Within r2SCAN+U, Ba3ScMo2O9 in Cm is found to have an effective mass of electrons of 6.10 m0.
Ti3Fe8Si in R3m was studied in r²SCAN, where its theoretical bandgap energy equals 0.00 eV.
Within r²SCAN, Ba4In3 in R-3m is found to have a magnetic moment of 0.14 μB per atom.
Within r2SCAN+rVV10, Fr2AsBr5 in I4mm is found to have a density-of-states mass of conduction electrons of 2.3 m0, a CB effective density of states at 300 K of 9e+19 cm⁻³, a gap to the next-higher conduction band of 0.50 eV, a hole effective mass of 2.2 m0, a DOS effective mass m*_DOS (holes) of 5.0 m0 and a VB effective density of states at 300 K of 2.8e+20 cm⁻³.
Sr4MnN4 in Pnma was studied in r²SCAN, where its Pugh ratio (K/G) equals 1.81, its longitudinal speed of sound equals 4.69 km s⁻¹, its S-wave velocity VS equals 2.64 km s⁻¹, its mean acoustic wave velocity equals 2.94 km s⁻¹, its Debye temperature θD equals 326 K and its κ_min equals 0.77 W/m·K.
LiUBr2Cl4 in C2 was studied in r2SCAN+rVV10, where its average volume per atom equals 27.7 Å³/atom.
The 151Eu Mössbauer spectrum of LiEuH3 in Pm-3m was studied in r²SCAN, where its Eu isomer shift relative to EuF3 equals -11.8 mm/s and its quadrupolar coupling constant at the Eu nucleus equals 0.00 mm/s.
Within HSE, Rb2SrCu3F12 in C2/m is found to have a theoretical bandgap energy of 0.00 eV.
Within r2SCAN+rVV10, BaOsO4I in C2/m is found to have a hole eff. mass (2° from c) of 1.9 m0 and an effective mass of holes at 2° to the bc-plane normal of 25 m0.
Within r2SCAN+U, Tl2InNpI6 in R3 is found to have a Np-projected spin moment magnitude from a calculation with spin-orbit coupling of 3.74 μB and a net spin magnetic moment including spin–orbit interaction of 3.89 μB per formula unit.
Y2Ru3Si in R-3m was studied in r²SCAN, where its magnetic moment equals 0.00 μB per atom.
Within r²SCAN, Ti2AuAl3 in R-3m is found to have an average volume per atom of 16.1 Å³/atom.